First-principles data

A silicon–oxygen defect pair (Si(Ga)–Oᵢ) in monoclinic InGaZnO₄ in P2/m (Ga and Zn ordered in rows, charge 0, spin 1/2, about C1 symmetry, nucleus: Zn with 5 O at 2.00 to 2.28 Å, 2.36 Å from the atom with the most spin) was studied in HSE06 (remark: this charge is never the stable one; the isotropic part lacks core polarization), where its zinc-67 hyperfine interaction along the principal axis of weakest coupling equals -6.39 MHz, its zinc-67 hyperfine interaction along the principal axis of intermediate coupling strength equals -10.2 MHz and its largest-magnitude principal value of the ⁶⁷Zn hyperfine tensor equals -12.0 MHz.
Within HSE06, arsenic at the oxygen position in ZnO (charge +1, spin 1, about C1 symmetry, nucleus: Zn with 3 O at 1.93 to 1.94 Å and 1 As at 2.47 Å, 2.47 Å from the atom with the most spin) (remark: the isotropic part lacks core polarization) is found to have a zinc-67 hyperfine interaction along the principal axis of weakest coupling of -1.88 MHz, a zinc-67 hyperfine interaction along the principal axis of intermediate coupling strength of -14.4 MHz and a largest-magnitude principal value of the ⁶⁷Zn hyperfine tensor of -14.7 MHz.